First-principles data

Task: estimate the HSE result for the (11-20) surface of In3AlN3P (P3m1) (8.9 Å film).
Answer: computed minimum vertical band gap 0.780 eV

Q: What does PBEsol+DMFT give for the (100) CuF3Tl surface (#140) (thickness t = 5.9 Å)?
A: The maximum dynamically screened moment of a d shell in the paramagnetic state is 0.942 μ_B and the largest instantaneous d-shell magnetic moment is 0.977 μ_B.

Q: What does r²SCAN give for the (110) IrPtW2 surface (#123) (thickness t = 7.7 Å)?
A: The density of states within about 0.2 eV of the Fermi energy is 0.708 states/eV per atom.

Q: What does SevenNet-l3i5 (machine-learned potential) give for In3La4 (#148)?
A: The mean atomic volume is 31.8 Å^3/atom.

Q: What does GGA-PBEsol give for Ga2P4Sr3 (#15)?
A: The formation enthalpy is -0.89 eV atom⁻¹.

Task: estimate the PBEsol+DMFT result for Be at a substitutional site in hcp Ru (substitution level 1/36).
Answer: maximum dynamically screened moment of a d shell in the paramagnetic state 0.108 μ_B and largest instantaneous d-shell magnetic moment 1.586 μ_B

Task: estimate the mBEEF result for a neutral Fe-on-Co antisite defect in B2CoFeLa (#119) (25-atom host supercell).
Answer: density of states within about 0.4 eV of the Fermi energy 0.622 states/eV per atom

Q: What does HSEsol give for NiSiTi (#189)?
A: The density of states within about 0.4 eV of the Fermi energy is 0.382 states/eV per atom.